| Formula | Space group | System | Theory | Remark | Result |
|---|---|---|---|---|---|
| monoclinic hafnia | P2₁/c | (V_O + W_Hf) complex, charge +2, spin 1, on the O site with 3 Hf at a mean 2.08 Å, about C1 symmetry, nucleus: O with 1 W at 1.93 Å and 2 Hf at 2.12 to 2.22 Å, 1.93 Å from the atom with the most spin | DD-PBE0 on HSE06 geometries | - | isotropic ¹⁷O hyperfine coupling a 2.02 MHz; axial ¹⁷O hyperfine coupling b (A∥ = a + 2b) -3.80 MHz; quadrupole coupling eQVzz/h of ¹⁷O 2.90 MHz; net spin on the atom (in its Voronoi cell) 0.057 electrons |
| Ag substituting for Ir at the Σ3 (111)[11̄0] symmetric tilt grain boundary in IrAl with the CsCl structure | - | one solute atom per 0.62 nm² | DFT-r2SCAN | not checked against measurements | segregation energy from a substitutional site in bulk IrAl (negative if bound) (most stable site) -0.94 eV |